Sc-Hg-Ga compound Sc₃HgGa₂ (P4/mmm) by HSE => minimum optical phonon frequency ω_min at the Γ point (imaginary modes negative) 69.16 cm⁻¹
ThO2 (Fm-3m), at 9 GPa by r²SCAN => minimum optical phonon frequency ω_min at the Γ point (imaginary modes negative) 306.8 cm⁻¹, directionally averaged lattice thermal conductivity κ_L at 300 K 26.88 W m⁻¹ K⁻¹, mean κ_lat of the monoisotopic crystal at T = 300 K 26.91 W m⁻¹ K⁻¹; vs experiment: ThO2 (Fm-3m) at ambient pressure: thermal conductivity 13 W/(m K) (300 K)
Cu-Zn-Ga compound Cu₆ZnGa (P-6m2) by GGA-PBEsol => minimum optical phonon frequency ω_min at the Γ point (imaginary modes negative) 108.4 cm⁻¹, phonon-limited basal-plane resistivity at 300 K 4.965 μΩ-cm, phonon contribution to the c-axis resistivity at 300 K 3.410 μΩ-cm, λ 0.228, mean free path of electrons at 300 K 20.96 nm
2H-NbS2 (P63/mmc), -1.2% biaxial strain in the (0001) plane by rVV10 => minimum optical phonon frequency ω_min at the Γ point (imaginary modes negative) 32.06 cm⁻¹
ordered In₀.₂₅Al₀.₇₅As₀.₂₅Sb₀.₇₅ (R3m), keeping the InAl₃PSb₃ lattice by SevenNet-0 (machine-learned potential) => minimum optical phonon frequency ω_min at the Γ point (imaginary modes negative) 35.49 cm⁻¹
Cd₆SeTe₅ (R3) by r²SCAN => minimum optical phonon frequency ω_min at the Γ point (imaginary modes negative) 29.08 cm⁻¹
BaPbWO₆ (barium lead tungsten oxide) (P312) by GGA-PBEsol => minimum optical phonon frequency ω_min at the Γ point (imaginary modes negative) 28.71 cm⁻¹, mean electronic dielectric constant ε_∞ 5.073, directionally averaged long-wavelength refractive index 2.252
Ta5Ru3 (P4/mmm) by GGA-PBEsol => minimum optical phonon frequency ω_min at the Γ point (imaginary modes negative) 60.94 cm⁻¹
Ta-Ru-Bi compound TaRuBi (F-43m) by GGA-PBEsol => minimum optical phonon frequency ω_min at the Γ point (imaginary modes negative) 138.6 cm⁻¹, birefringence (n_e − n_o) 0.000
LaSeF (P-6m2) by PET-OMAD-S (machine-learned potential) => minimum optical phonon frequency ω_min at the Γ point (imaginary modes negative) 111.5 cm⁻¹
SnCGeSi₅ (Pmm2), +2.25% shear, axes [001] and [010] by GGA-PBEsol => minimum optical phonon frequency ω_min at the Γ point (imaginary modes negative) 66.14 cm⁻¹
ordered Mg₀.₅Hg₀.₅S (P3m1) by r²SCAN => minimum optical phonon frequency ω_min at the Γ point (imaginary modes negative) 21.45 cm⁻¹
BaSnZr₂O₆ (barium tin zirconium oxide) (Imm2) by r²SCAN => minimum optical phonon frequency ω_min at the Γ point (imaginary modes negative) -59.59 cm⁻¹, mean electronic dielectric constant ε_∞ 4.965, directionally averaged long-wavelength refractive index 2.228
Bi2GeO5 (Cmc21), +0.75% biaxial strain in the (100) plane by r²SCAN => minimum optical phonon frequency ω_min at the Γ point (imaginary modes negative) 58.27 cm⁻¹, mean electronic dielectric constant ε_∞ 4.809, directionally averaged long-wavelength refractive index 2.193
Pt₂Ge (platinum germanide) (P6₃/mmc) by HSE12+SOC => minimum optical phonon frequency ω_min at the Γ point (imaginary modes negative) -119.7 cm⁻¹
L12 TaRh3 (Pm-3m), +1.2% uniaxial strain along [001] by HSE => minimum optical phonon frequency ω_min at the Γ point (imaginary modes negative) 120.8 cm⁻¹